Calculated properties

When Cu$_{2}$TeI$_{6}$ in R-3, rhombohedral is calculated with PET-OMat-S+D3(BJ) (machine-learned potential), the single-crystal elastic constant C44 is 5.70 GPa, the highest phonon frequency at q = 0 for the cell used in the calculation is 181.5 cm⁻¹ and the VRH Poisson's ratio is 0.297. We ran r2SCAN meta-GGA on PdPtSi$_{2}$ in Pmc2$_{1}$, orthorhombic and found that its ΔH$_{f}$ is -0.60 eV per atom. When beta-NiMn (uniaxially strained by +1.5% along [111]) is calculated with HISS, the lowest optical phonon frequency at Γ (imaginary shown as negative) is 244.8 cm⁻¹. We ran MGGAC on Sr$_{4}$HfPbO$_{8}$ in P2/m, monoclinic and found that its m$_{h}$* (harmonic average over directions) is 2.638 m_0. When Ca3CdO4 in Pm-3m is calculated with MACE-MPA-0 (machine-learned potential), the compression modulus is 104 GPa. We ran mBEEF on InAl$_{2}$BP$_{4}$ in R3m, rhombohedral (pressurized to 8 GPa) and found that its V/N is 18.0 Å³ per atom. We ran HSE06 hybrid DFT on BeCd$_{2}$ZnTe$_{4}$ in R3m, rhombohedral (+3% biaxial (0001) strain at constant perpendicular cell length) and found that its mean nearest-neighbor separation is 2.666 Å, its shortest bond length from Be to its first coordination sphere is 2.435 Å and its first-shell Be bond distance (max.) is 2.704 Å. We ran HSE06 hybrid DFT on TiZr$_{3}$Mo$_{2}$C$_{3}$ in P3m1, trigonal and found that its density of states within about 0.2 eV of the Fermi energy is 0.593 states/eV per atom.